crystal	symmetry	system	theory	remark	result
CuAsSe	Pnma	-	DFT (r2SCAN)	-	lattice parameter a 11.74 angstrom; unit-cell parameter b 3.930 angstrom; cell parameter along the c axis 5.570 angstrom
CuAu2Te4(001) surface	C2/m	12.1 Å film	DFT (r2SCAN)	-	work function 4.7 eV
BaPt4B4(001) surface	I4/m	7.0 Å film	mBEEF	doubtful: it includes the strain energy of another functional's geometry	surface energy σ 1.4 J/m^2
CoPtZn2	Fm-3m	-	DFT (PBEsol)	-	single-crystal elastic constant C44 108.6 GPa; ν (Hill average) 0.352; vL (polycrystal) 4.716 km/s; transverse wave speed cT in a polycrystalline solid 2.256 km/s; Debye temperature ΘD from the average sound velocity 323.9 K
Sr5Sn3	Fmmm	-	hybrid DFT (HSE06)	-	theoretical energy gap between occupied and unoccupied states 0.000 eV
CoNi2Ga3	P4/mmm	(101) surface, 10.7 Å film	r2SCAN+rVV10	-	work function 4.4 eV
RhAl3	P6_3/mmc	gallium atom occupying an aluminum lattice site (Ga_Al) (3-fold site), 1 in 24	hybrid DFT (HSE06)	-	density of states within about 0.4 eV of the Fermi energy 0.170 states/eV per atom
ordered Ta2W0.5Mo0.5	P4/mmm	-	PET-MAD-S 1.6 (machine-learned potential)	without LO-TO splitting	highest Γ-point phonon frequency 195 cm⁻¹
In5Al2Sb7	Imm2	neutral antimony vacancy (V_Sb) (site 1 of 4), 28-atom cell, from the pure elements	DFT (PBEsol)	-	defect formation energy 2.4 eV
Au6Ag2In(001) surface	C2/m	8.2 Å film	hybrid DFT (HSE06)	doubtful	work function 4.9 eV
ordered In0.2Ga0.4Al0.4P0.6Sb0.4	C2	-	SevenNet-0+D3(BJ) (machine-learned potential)	-	bulk modulus B0 64 GPa
La4Sc	I4/mmm	-	PET-OMat-S (machine-learned potential)	-	single-crystal elastic constant C44 19.71 GPa; ν (Hill average) 0.253; vL (polycrystal) 2.786 km/s; transverse wave speed cT in a polycrystalline solid 1.602 km/s; Debye temperature ΘD from the average sound velocity 162.9 K